Calculated properties

Bi₂AgO₂I₃ [P2₁/m, monoclinic] | r²SCAN+rVV10 | mass per unit volume: 7.17 g cm⁻³ | formation energy with respect to competing phases: 39 meV/atom | E_coh: 3.14 eV per atom | D(EF): 0.04 per eV per atom
Cu2NiO3 [Pmmn] | r²SCAN | total magnetic moment per atom: 0.00 Bohr magnetons per atom
Na₆O₈S₂ [R3m, rhombohedral] | r²SCAN | mass per unit volume: 2.48 g cm⁻³ | formation energy with respect to competing phases: 51 meV/atom | E_coh: 3.98 eV per atom
ScCrN2 [R-3m] | r²SCAN+rVV10 | formation energy from the elements: -1.62 eV per atom